Calculated properties

ordered Sn$_{0.5}$Ge$_{0.5}$ [P3m1, #156], +0.75% biaxial strain in the (11-20) plane
functional: MACE-MPA-0+D3(BJ) (machine-learned potential)
remark: without LO-TO splitting
highest optical phonon frequency at Γ: 218 1/cm

BaAl$_2$O$_4$ [P6$_3$22, #182], +0.75% uniaxial strain along [1-100]
functional: HSE06
remark: without LO-TO splitting
highest optical phonon frequency at Γ: 976 1/cm